Compound	Space group	System	Method	Remark	Result
monoclinic HfO2	P21/c	Br on O's site, on the O site with 3 Hf neighbours at a mean 2.08 Å, net spin 0 μB at charge +3 and 1 μB at charge +2	hybrid DFT (HSE06)	it has rearranged away from the named sites; a lower electronic state was found; one charge is never the lowest (negative U); the host also self-traps holes; such energies were too low in their lab check	vertical photoionization energy for hole emission from charge state +3 4.13 eV
Si-H bond cleavage in Si(OSiH3)(SiH3)2-H (cluster model of Si native oxide) by aqueous OH⁻	-	associative pathway, 3 additional explicit waters, etchant concentration 1 mol/L	r²SCAN-D4/SMD//B3LYP-D4	this method missed its lab check; the change with temperature is unreliable; rough, as its top isn't a saddle	log10 of the per-bond transition state theory rate in s⁻¹ at 80 °C in 1 M etchant 6.2